Simulation summary

Crystal & Space group & Case & Method & Remark & Result \\
\hline
GeSi$_{3}$C$_{4}$ & P3m1 & -0.75% axial strain in the [0001] direction & HSE06@PBE & - & calculated energy gap 2.92 eV \\
AlGa$_{3}$N$_{4}$ & P3m1 & biaxially strained by +2.4% in the (10$\bar{1}$0) plane, cell otherwise fixed & DFT (PBEsol) & - & strain energy E$_{s}$ 17.39 meV/atom; average in-plane stress (σ$_{xx}$ + σ$_{yy}$)/2 (tensile > 0) 10.07 GPa \\
Nb$_{2}$ZrHfO$_{8}$ & Pmm2 & ε$_{biax}$ = +1% in the (001) plane & DFT (r2SCAN) & doubtful: the average over energy may be far from the value at the Fermi level itself, and can even change the other way & electronic density of states near the Fermi level (within about 0.4 eV) 0.488 states/eV per atom \\
Zn$_{6}$Cd$_{2}$S$_{6}$TeSe & Pm & - & DFT (PBEsol) & - & average electron effective mass 0.13 m_0 \\
AlScLa$_{2}$O$_{6}$ & I4/m & - & DFT (r2SCAN) & - & formation energy per atom -3.76 eV/atom \\
BaAlSi & P-6m2 & - & AM05 & without LO-TO splitting & maximum zone-center phonon frequency (no LO-TO splitting) 420 cm^-1 \\
Al$_{2}$Sc$_{3}$InN$_{6}$ & Cm & - & DFT (LDA) & doubtful: it includes the strain energy of another functional's geometry & formation energy per atom -1.62 eV/atom \\
tetragonal ZrOS & P4/nmm & +3% uniaxial strain along [110], other dimensions held & DFT (PBEsol) & doubtful & orientationally averaged electronic relative permittivity ε$_{r}$,∞ 10.50; static refractive index n(0) averaged over directions 3.240 \\
InB$_{5}$N$_{4}$P$_{2}$ & Cm & - & PBE+D3 & doubtful: it includes the strain energy of another functional's geometry & formation energy per atom -0.22 eV/atom \\
NiCoFe & I4mm & - & PET-OMat-S (machine-learned potential) & - & softest optical mode frequency at q = 0 (negative if unstable) 201.0 cm^-1 \\
Al$_{2}$InP$_{3}$ & P3m1 & uniaxial ε_[1$\bar{1}$00] = +2%, ε$_{⊥}$ = 0 & GFN1-xTB (tight binding) & - & strain energy E$_{s}$ 3.177 meV/atom; uniaxial tensile stress (negative in compression) 2.181 GPa \\
Sr$_{3}$Sb$_{4}$ & Fdd2 & - & DFT (r2SCAN) & - & volume per atom 35.3 Å³/atom \\